Simulation summary

O vacancy near the interface of HfO$_{2}$/SiO$_{2}$ on Si(110), in SiO$_{2}$ (amorphous), 1.9 Å away from its boundary with the upper (110) side of the Si slab, interface no. 1, site with 2-fold silicon coordination by HSE06 (remark: one site in one model; a metastable level; a nearby site is lower; a lower state of another sort isn't counted; the defect moves or rebonds away from this site; not converged with the cell's size; this method missed its lab check; includes rebonding) => mass-weighted distortion ΔQ (+2/+1) 17.4 amu^½ Å
wurtzite zinc oxide, iridium substituting for zinc, μ$_{tot}$(q = +3) = 0 μB, μ$_{tot}$(q = +2) = 1 μB by HISS => total mass-weighted distortion ΔQ (+3/+2) 3.17 amu^½ Å, maximum atomic displacement between charge states +3 and +2 0.20 Å